Computed values

Formula	Case	Theory	Remark	Shortest bond length Al-O [Å]	Longest bond length Al-O [Å]	Bond length Al-Cl (to the adsorbate) [Å]
bare α-Al2O3(0001)	surface Al atom (bonded to 3 O, and to Cl of the adsorbate; 0.3 Å above the adsorbate-free surface's top heavy atom) beside reacted GeCl4 (split into Cl3Ge (on Al and O) and Cl (on Al)), coverage 0.73 per nm²	r2SCAN+rVV10	other products may be lower	1.70	1.72	2.40